Formula & Space group & Method & Cell volume per atom [Å³ per atom] \\
\hline
Sc5SbTe4 & I4/m & r2SCAN meta-GGA & 25.5 \\